First-principles data

When IrNi₂Sn in P4/mmm, tetragonal is calculated with LDA, the density of electronic states g(E) within roughly 0.2 eV on either side of the Fermi level is 1.135 states/eV per atom and the mean Fermi velocity ⟨v_F⟩ is 1.999 10⁵ m/s.

We ran HSE06 on NiCu₅Al₄ in P3m1, trigonal and found that its calculated E_g is 0.00 eV.

When La₅As₄Bi in I4/mmm, tetragonal (uniaxially strained by -1% along [110]) is calculated with v2-sregTM, the optical reflectance for 589 nm light is 33.84 %, the index of refraction n for 589 nm light is 3.096, the extinction coefficient κ (λ = 589 nm) is 1.393, the index of refraction n for 193 nm light is 1.405 and the extinction coefficient κ (λ = 193 nm) is 2.088.

We ran HSEsol on In₃GaV₄O₁₆ in C2, monoclinic and found that its calculated smallest valence-to-conduction band gap at the same k-point is 3.061 eV.

When SnNi₃S₄ in P4̄3m, cubic is calculated with TASK, the calculated E_g is 0.00 eV.

When TaTi₃Si₂ in Fmm2, orthorhombic is calculated with PET-OMat-S (machine-learned potential), the incompressibility is 157 GPa.

When Zr₅Mo₂ in I4/mmm, tetragonal is calculated with PET-OMat-S (machine-learned potential), the C44 is 45.14 GPa, the ν_H is 0.325, the speed of sound (longitudinal, polycrystalline) is 4.712 km/s, the S-wave velocity of the polycrystalline material is 2.401 km/s and the θ_D^el is 291.1 K.

When Cr₂NbVO₈ in Pmmm, orthorhombic is calculated with BLYP, the density of electronic states g(E) within roughly 0.4 eV on either side of the Fermi level is 0.370 states/eV per atom, the spin polarization near the Fermi level is 91.25 % and the maximum site-projected spin moment is 2.550 μ_B.